Calculated properties

r2SCAN meta-GGA gives SnPt₇Al₄ in Cm, monoclinic (middle pair) a length of lattice vector a of 10.97 Å, a b of 8.004 Å, a unit cell dimension c of 9.908 Å and a shortest Sn···Sn pair distance d_min of 3.808 Å. r2SCAN meta-GGA predicts that Co₆GaAl₅ in Cmmm, orthorhombic has a length of lattice vector a of 3.998 Å, a b of 11.99 Å, a unit cell dimension c of 5.652 Å, a ρ_calc of 6.842 g/cm³, a mean distance to the closest neighbouring atom of 2.443 Å and a min. internuclear distance of 2.439 Å. r2SCAN meta-GGA predicts that lead at the indium position in Y₆In₂O in Fm3̄m, cubic (1 in 8) has a length of lattice vector a of 9.688 Å, an average distance from the impurity site to the 12 nearest atoms of 3.438 Å and a relative change in mean atomic volume of 0.179 %. r2SCAN meta-GGA predicts that iron at the titanium position in ilmenite MgTiO₃ (1 in 8) has a length of lattice vector a of 5.046 Å, a unit cell dimension c of 13.86 Å, an average distance from the impurity site to the 6 nearest atoms of 1.959 Å and a relative change in mean atomic volume of -0.429 %. r2SCAN+D3(BJ) predicts that Mo₂Se₃Te in Pm, monoclinic has a length of lattice vector a of 6.095 Å, a b of 3.318 Å, a unit cell dimension c of 6.623 Å, a ρ_calc of 6.898 g/cm³, a mean distance to the closest neighbouring atom of 2.563 Å and a β (conventional cell) of 90.24 degrees. DFT (PBEsol) predicts that cobalt at the nickel position (8-fold site) in CaCu5-type YbNi₅ (1 in 30) has a length of lattice vector a of 4.807 Å, a unit cell dimension c of 3.883 Å, an average distance from the impurity site to the 8 nearest atoms of 2.382 Å and a relative change in mean atomic volume of 0.048 %. r2SCAN meta-GGA predicts that tin at the copper position in infinite-layer CaCuO₂ (8.33% Sn) has a length of lattice vector a of 3.875 Å, a unit cell dimension c of 3.159 Å, an average distance from the impurity site to the 4 nearest atoms of 2.017 Å and a relative change in mean atomic volume of 2.046 %. r2SCAN meta-GGA predicts that Fe substituting for Rh (13-fold site) in Mg5Rh6P in C2/m (1 in 12) has a length of lattice vector a of 7.554 Å, a b of 12.87 Å, a unit cell dimension c of 4.336 Å, an average distance from the impurity site to the 13 nearest atoms of 2.794 Å and a relative change in mean atomic volume of 1.452 %. r2SCAN meta-GGA gives molybdenum at the platinum position in tetragonal PtS (5% Mo) a length of lattice vector a of 3.497 Å and a unit cell dimension c of 6.095 Å. HSE06 hybrid DFT gives fluorine at the oxygen position (site 2 of 3) in LiTaO₃ in P1̄, triclinic (1 in 18) a length of lattice vector a of 5.108 Å, a b of 5.246 Å, a unit cell dimension c of 5.284 Å, an average distance from the impurity site to the 3 nearest atoms of 2.166 Å and a relative change in mean atomic volume of 1.017 %. DFT (PBEsol) gives cobalt at the nickel position (next to 2 Fe, 2 Mn and 8 Ni) in MnFeNi₆ in P4/mmm, tetragonal (1 in 24) a length of lattice vector a of 3.502 Å, a unit cell dimension c of 6.992 Å, an average distance from the impurity site to the 12 nearest atoms of 2.472 Å and a relative change in mean atomic volume of -0.065 %. r2SCAN meta-GGA gives Zr₆Fe₃Al₈Ni in C2, monoclinic (close pair) (remark: not the ground state) a length of lattice vector a of 15.67 Å, a b of 9.036 Å, a unit cell dimension c of 9.929 Å and a shortest Ni···Ni pair distance d_min of 2.618 Å. r2SCAN meta-GGA predicts that La₂Pd₆Zn in P3̄m1, trigonal has a length of lattice vector a of 5.766 Å and a unit cell dimension c of 5.912 Å. r2SCAN meta-GGA gives Mg5Pd in P31m a length of lattice vector a of 5.287 Å and a unit cell dimension c of 4.816 Å. HSE06 hybrid DFT gives PbCd3Se2Te2 in Pm a length of lattice vector a of 7.618 Å, a b of 4.593 Å and a unit cell dimension c of 8.378 Å. r2SCAN meta-GGA predicts that platinum at the gold position (site 2 of 3) in Au₃Cu in C2/m, monoclinic (1 in 24) has a length of lattice vector a of 5.635 Å, a b of 5.631 Å, a unit cell dimension c of 8.579 Å, an average distance from the impurity site to the 12 nearest atoms of 2.801 Å and a relative change in mean atomic volume of -0.593 %. r2SCAN meta-GGA predicts that YNi₂Al₂ in I4/mmm, tetragonal has a length of lattice vector a of 4.053 Å and a unit cell dimension c of 19.77 Å. Experiment gives Mo2C (hexagonal close-packed L'3, P63/mmc) a density of 9.18 g/cm³ (293 K, experimental). r2SCAN meta-GGA predicts that Mo2C in R-3m has a length of lattice vector a of 2.978 Å, a unit cell dimension c of 14.49 Å, a ρ_calc of 9.126 g/cm³, a mean distance to the closest neighbouring atom of 2.115 Å and a min. internuclear distance of 2.115 Å. DFT (PBEsol) gives Ru7Rh2Ni in P3m1 a length of lattice vector a of 2.682 Å and a unit cell dimension c of 21.07 Å. HSE06 hybrid DFT gives zinc at the silicon position in orthorhombic MgSiN₂ in Pna2₁, orthorhombic (1 in 8) a length of lattice vector a of 5.363 Å, a b of 6.464 Å, a unit cell dimension c of 5.003 Å, an average distance from the impurity site to the 4 nearest atoms of 1.979 Å and a relative change in mean atomic volume of 2.534 %. r2SCAN meta-GGA gives Nb₅S₄ in I4/m, tetragonal a length of lattice vector a of 9.664 Å, a unit cell dimension c of 3.333 Å, a ρ_calc of 6.324 g/cm³, a mean distance to the closest neighbouring atom of 2.517 Å and a min. internuclear distance of 2.494 Å. r2SCAN meta-GGA predicts that TiVO₄ in Pmma, orthorhombic has a length of lattice vector a of 3.818 Å, a b of 3.649 Å, a unit cell dimension c of 9.626 Å, a ρ_calc of 4.032 g/cm³, a mean distance to the closest neighbouring atom of 1.885 Å and a min. internuclear distance of 1.863 Å. r2SCAN meta-GGA predicts that carbon at the oxygen position (site 1 of 2) in Rh2O3(II)-type Fe₂O₃ (1 in 24) (remark: doubtful: the run may have ended in a false, metastable or unconverged electronic or spin state) has a length of lattice vector a of 7.149 Å, a b of 4.996 Å, a unit cell dimension c of 5.167 Å, an average distance from the impurity site to the 4 nearest atoms of 1.886 Å and a relative change in mean atomic volume of -7.900 %. r2SCAN+D3(BJ) gives Sr₂TeI₂ in P3̄m1, trigonal a length of lattice vector a of 4.739 Å and a unit cell dimension c of 10.84 Å. DFT (PBEsol) predicts that zinc at the copper position (site 2 of 2) in BaSrCu in P1, triclinic (1 in 12) has a length of lattice vector a of 4.325 Å, a b of 7.434 Å, a unit cell dimension c of 8.029 Å, an average distance from the impurity site to the 2 nearest atoms of 2.466 Å and a relative change in mean atomic volume of 0.223 %. HSE06 hybrid DFT gives BaZrWN₄ in P2₁/m, monoclinic a length of lattice vector a of 5.770 Å, a b of 5.908 Å, a unit cell dimension c of 7.361 Å, a ρ_calc of 6.525 g/cm³, a mean distance to the closest neighbouring atom of 1.987 Å and a β (conventional cell) of 108.2 degrees. r2SCAN meta-GGA gives Cd₃HgZn₂S₆ in P3m1, trigonal a length of lattice vector a of 4.031 Å and a unit cell dimension c of 20.00 Å. r2SCAN meta-GGA gives bismuth at the niobium position in fergusonite YNbO₄ in C2/c, monoclinic (1 in 4) a length of lattice vector a of 7.170 Å, a b of 11.02 Å, a unit cell dimension c of 5.145 Å, an average distance from the impurity site to the 4 nearest atoms of 2.024 Å and a relative change in mean atomic volume of 1.922 %. DFT (PBEsol) predicts that iridium at the cobalt position in TiCo in Pm3̄m, cubic (1 in 16) has a length of lattice vector a of 2.952 Å, an average distance from the impurity site to the 8 nearest atoms of 2.608 Å and a relative change in mean atomic volume of 1.163 %. r2SCAN meta-GGA predicts that zinc at the magnesium position in Sr₄Mg₃ in Cmmm, orthorhombic (1 in 12) has a length of lattice vector a of 6.649 Å, a b of 11.64 Å, a unit cell dimension c of 7.126 Å, an average distance from the impurity site to the 12 nearest atoms of 3.670 Å and a relative change in mean atomic volume of -1.435 %. r2SCAN meta-GGA predicts that tin at the tantalum position in D022 TaAl₃ in I4/mmm, tetragonal (1 in 9) has a length of lattice vector a of 3.879 Å, a unit cell dimension c of 8.511 Å, an average distance from the impurity site to the 12 nearest atoms of 2.911 Å and a relative change in mean atomic volume of 2.331 %. DFT (PBEsol) predicts that gold at the copper position in CoNi₂Cu in P4/mmm, tetragonal (1 in 8) has a length of lattice vector a of 2.478 Å, a unit cell dimension c of 7.031 Å, an average distance from the impurity site to the 12 nearest atoms of 2.558 Å and a relative change in mean atomic volume of 1.904 %.